Compound & Space group & Functional & d(log moment)/d(log volume) & Inverse volume compressibility [GPa] \\
\hline
Mo₂MnBa₃O₉ & C2 & r2SCAN+U & 0.31 & 132 \\